the nickel arsenide Ni₃As₂ in P6̄m2 was studied in r2SCAN+rVV10, where its density ρ equals 8.29 g/cm^3, its atomization energy per atom equals 4.32 eV per atom and its density of states at the Fermi level equals 0.679 per eV per atom. In experiments on Ni3As2 (tetragonal), the density is 7.86 g/cm³ (273 K).
the barium indium fluoride Ba₂InF₇ in P2₁/c was studied in r2SCAN, where its density ρ equals 5.40 g/cm^3, its formation energy with respect to competing phases equals 4 meV per atom and its atomization energy per atom equals 4.95 eV per atom.
Ca₃Pm₃TlGeN₂ in R3̄m was studied in r2SCAN+rVV10, where its density ρ equals 6.16 g/cm^3, its formation energy with respect to competing phases equals 46 meV per atom and its density of states at the Fermi level equals 0.05 per eV per atom.
Within optB86b-vdW, the Co-Zn compound Co₂Zn₃ in I4/mmm is found to have a density ρ of 8.65 g/cm^3, a formation energy with respect to competing phases of 89 meV per atom and a density of states at the Fermi level of 0.92 per eV per atom.
the hafnium titanium oxide HfTi₂O₆ in C2/c was studied in r2SCAN, where its density ρ equals 6.10 g/cm^3, its formation energy with respect to competing phases equals 23 meV per atom and its atomization energy per atom equals 7.10 eV per atom.
Within r2SCAN, InAl(BO₃)₂ in R32 is found to have a density ρ of 4.70 g/cm^3, a formation energy with respect to competing phases of 23 meV per atom and an atomization energy per atom of 6.15 eV per atom.
the palladium carbide PdC in Cmcm was studied in r2SCAN+rVV10, where its density ρ equals 8.25 g/cm^3, its formation energy with respect to competing phases equals 612 meV per atom, its atomization energy per atom equals 5.47 eV per atom and its density of states at the Fermi level equals 0.39 per eV per atom.
Within r2SCAN, the gallium oxide Ga₄O₃ in C2/m is found to have a density ρ of 5.86 g/cm^3, a formation energy with respect to competing phases of 89 meV per atom, an atomization energy per atom of 4.27 eV per atom and a density of states at the Fermi level of 0.11 per eV per atom.
CaCd₇Al₄As₄S₈ in R3m was studied in r2SCAN+rVV10, where its density ρ equals 4.22 g/cm^3, its formation energy with respect to competing phases equals 38 meV per atom and its atomization energy per atom equals 3.48 eV per atom.
CsBC₂O₆ in I4̄2d was studied in r2SCAN, where its density ρ equals 2.92 g/cm^3, its formation energy with respect to competing phases equals -8 meV per atom and its atomization energy per atom equals 5.74 eV per atom.
Within r2SCAN, Mn2HfAl in Fm-3m is found to have a density ρ of 8.43 g/cm^3, a formation energy with respect to competing phases of 107 meV per atom, an atomization energy per atom of 4.30 eV per atom and a density of states at the Fermi level of 0.80 per eV per atom.
Within r2SCAN+rVV10, TiCu₄As₂P₂ in R3̄m is found to have a density ρ of 6.00 g/cm^3, an atomization energy per atom of 4.15 eV per atom and a density of states at the Fermi level of 0.219 per eV per atom.